Formula  Space group  Method  Result
Ca1 Cu1 S1 Se2 Tb1  Cmcm, No. 63  DFT (r2SCAN)  hole eff. mass (c direction) 0.78 m₀; a-axis hole effective mass 0.93 m₀; mh* along b 1.4 m₀
Br8 In3 Sn1 Tl3  R-3m, No. 166  r2SCAN+rVV10  VB1–VB2 splitting 0.00 eV
Ruddlesden-Popper Ba₃Zr₂S₇  P4₂/mnm, No. 136  r2SCAN+rVV10  VB1–VB2 splitting 0.00 eV
Br4 Ga1 K1 Rb2  P2/m, No. 10  r2SCAN+rVV10  Ga 4p electron count per atom (filled states) 0.9; Br 4p electron count per atom (filled states) 5.7; mean energy of the filled bromine 4p states measured from the valence band edge -1.55 eV
Cu6 F11 O1  P1, No. 1  DFT (r2SCAN)  electron effective mass along an axis tilted 20 degrees from [1−11] 3.9 m₀; electron effective mass along an axis tilted 37 degrees from [11−1] 7.1 m₀; electron effective mass along an axis tilted 20 degrees from [1−1−1] 14 m₀
La1 Ni2 Si1  R-3m, No. 166  DFT (r2SCAN)  K0 109 GPa
Cr1 Hf1 O6 V1  P4₂nm, No. 102  r2SCAN+U  main component Vzz of the EFG tensor at Cr 2.23 ×10²¹ V/m²; asymmetry parameter η of the Cr EFG tensor 0.47; Cr quadrupolar coupling constant CQ (absolute value) 8.10 MHz; highest zero-field quadrupole resonance frequency of the Cr nuclei 4.20 MHz; main component Vzz of the EFG tensor at Hf 13.1 ×10²¹ V/m²; asymmetry parameter η of the Hf EFG tensor 0.01
Rb4Y3SbS8  R-3m  r2SCAN+rVV10  basal-plane hole effective mass 0.86 m₀; hole eff. mass (c direction) 11 m₀
C₁₀H₁₀Br₆CuN₂  P-1, No. 2  hybrid DFT (HSE06)  computed lowest direct bandgap 2.34 eV
SrRh2P2  P3221  DFT (r2SCAN)  elastic shear modulus 55.0 GPa; E 144 GPa; Poisson's ratio 0.31; density 6.39 g/cm³; bulk modulus under hydrostatic loading 124 GPa; elastic anisotropy index Aᵁ 0.34
Ag2 Ga1 S1 Se2  Cc, No. 9  DFT (r2SCAN)  band center ε_4p − EF of occupied Se states -2.70 eV; S 3p electron count per atom (filled states) 4.8; band center ε_3p − EF of occupied S states -2.99 eV
Y4Bi2AsP  P2/m  r2SCAN+rVV10  lightness (L*) 65; a* coordinate in CIELAB color space 2; color parameter b* -5; CIELAB chroma C* 5